{"formula": "Ag2ICl2", "sg": "Immm", "xc": "r2SCAN", "shear modulus [GPa]": 9, "Young's modulus [GPa]": 23}
{"formula": "Sr4Cu2O7", "sg": "C2/m", "xc": "r2SCAN+U", "density [g/cm³]": 4.63, "energy above competing phases [meV/atom]": 139}
{"formula": "monoclinic Pd6Ag3Te", "sg": "P2/m", "xc": "r2SCAN", "energy of formation [eV/atom]": -0.12}
{"formula": "monoclinic Ag2CdSnSe3S", "sg": "Cm", "case": "gap: G0W0, wavelength: 365, period: 100, width: 30, height: 150", "xc": "Meep, on r2SCAN with the gap of G₀W₀@r2SCAN", "wire-grid extinction ratio at 365 nm [dB]": 7.8, "wire-grid transmittance at 365 nm [%]": 82}
{"formula": "rhombohedral Ca3Ti5O12", "sg": "R-3c", "xc": "PBEsol+U, on the structure from r2SCAN+U", "electronic permittivity": 4.34}
{"formula": "Pr2PdO4", "sg": "Cmce", "xc": "r2SCAN", "volume [Å³/atom]": 14.8}
{"formula": "monoclinic arsenic telluride", "sg": "P21/c", "xc": "HSE06", "calculated least direct gap [eV]": 1.29, "observed": "band gap = 1.0 eV"}
{"formula": "tetragonal LiSn4Se5", "sg": "I4/m", "xc": "the Boltzmann equation for a metal (r2SCAN, scaled by Ziman's formula, with PBEsol's spin-orbit correction)", "phonon-limited resistivity at 77 K by Ziman's formula in r2SCAN, with any correction for spin-orbit coupling [μΩ cm]": 23.90}